DFT (r2SCAN) predicts that TaNb4VN6 (P-6) (+1% uniaxial strain along [1-100]) has a mean density of states in a window of roughly ±0.4 eV centred on E_F of 0.195 states/eV per atom, an energy difference ΔE with respect to the unstrained lattice of 1.320 meV atom⁻¹ and a tension-positive uniaxial stress of 4.074 GPa.
DFT (PBE) gives TiNb2TaO8 (Pm, #6) (biaxial ε_∥ = +2.4%, (010) plane) a mean density of states in a window of roughly ±0.4 eV centred on E_F of 0.454 states/eV per atom, a spin polarization near the Fermi level of 4.36 % and a mean in-plane stress σ_∥ (positive = tensile) of 7.262 GPa.
DFT (PBE) gives ZrTaTi6Si8 (Pmm2, #25) a mean density of states in a window of roughly ±0.4 eV centred on E_F of 0.604 states/eV per atom.
DFT (PBEsol) predicts that Mg3Cu2O4Cl2 (I4/mmm, #139) (remark: doubtful: it relaxed to a cell whose proportions differ from the given one's by over 8%) has a mean density of states in a window of roughly ±0.4 eV centred on E_F of 0.147 states/eV per atom.
DFT (r2SCAN) predicts that In5Bi3 (I4/mcm, #140) (under an applied pressure of 2 GPa) has a mean density of states in a window of roughly ±0.4 eV centred on E_F of 0.446 states/eV per atom.
DFT (PBE) gives Nb5Si3 (P6_3/mcm, #193) (under an applied pressure of 8 GPa) a mean density of states in a window of roughly ±0.4 eV centred on E_F of 0.680 states/eV per atom.
DFT (r2SCAN) gives ZrTa3C4 (C2/m, #12) (biaxial ε_∥ = +0.5%, (001) plane) a mean density of states in a window of roughly ±0.4 eV centred on E_F of 0.277 states/eV per atom, an energy difference ΔE with respect to the unstrained lattice of 1.195 meV atom⁻¹ and a mean in-plane stress σ_∥ (positive = tensile) of 3.416 GPa.
DFT (r2SCAN) predicts that TaNb5Mo6Al4 (C2, #5) (biaxial ε_∥ = -2.4%, (001) plane) has a mean density of states in a window of roughly ±0.4 eV centred on E_F of 0.779 states/eV per atom, an energy difference ΔE with respect to the unstrained lattice of 27.23 meV atom⁻¹ and a mean in-plane stress σ_∥ (positive = tensile) of -11.33 GPa.